Simulation summary

r2SCAN meta-GGA gives Ta2Zr3C5 [R-3m] an energy width of the hyperbolic regime of 0.00 eV, a C* of 10, a CIE L* of 62, a colour coordinate a* of -3, a b* value of -9 and a smallest eigenvalue of the plasma frequency tensor of 5.11 eV.
r2SCAN meta-GGA predicts that NbTaCsTe4 [Pmm2] has an energy width of the hyperbolic regime of 0.20 eV, a C* of 1, a CIE L* of 62, a colour coordinate a* of 0.00, a b* value of -1 and a smallest eigenvalue of the plasma frequency tensor of 0.99 eV.
r2SCAN meta-GGA predicts that Ga5NiMg [P4/mmm] has an energy width of the hyperbolic regime of 0.00 eV, a C* of 3, a CIE L* of 89, a colour coordinate a* of -2, a b* value of 2 and a smallest eigenvalue of the plasma frequency tensor of 6.64 eV.
r2SCAN meta-GGA gives YPd2Ge2 [I4/mmm] an energy width of the hyperbolic regime of 0.00 eV, a C* of 10, a CIE L* of 73, a colour coordinate a* of 6, a b* value of 7 and a smallest eigenvalue of the plasma frequency tensor of 4.63 eV.